monoclinic Ni$_{2}$Pt$_{6}$Nb (#12)
functional: PBEsol
remark: without LO-TO splitting
highest optical phonon frequency at Γ: 232 cm⁻¹

Ag2GeSSe2 (Cmc21)
functional: PBEsol
remark: without LO-TO splitting
highest optical phonon frequency at Γ: 324 cm⁻¹

LaHCl2 (R3m)
functional: rVV10
remark: without LO-TO splitting
highest optical phonon frequency at Γ: 1073 cm⁻¹

HfAlC2 (P4/mmm)
functional: PBEsol
remark: without LO-TO splitting
highest optical phonon frequency at Γ: 654 cm⁻¹

rhombohedral Co$_{6}$NbTa$_{6}$ (#166)
functional: r2SCAN
remark: without LO-TO splitting
highest optical phonon frequency at Γ: 320 cm⁻¹

hexagonal Cu$_{2}$Si (#189)
functional: PBEsol
remark: without LO-TO splitting
highest optical phonon frequency at Γ: 337 cm⁻¹

ZrNbAlC (P-3m1)
functional: MACE-MPA-0 (machine-learned potential)
remark: without LO-TO splitting
highest optical phonon frequency at Γ: 522 cm⁻¹

orthorhombic Mo$_{6}$WTa$_{5}$ (#71)
functional: EAM (force field)
remark: without LO-TO splitting
highest optical phonon frequency at Γ: 238 cm⁻¹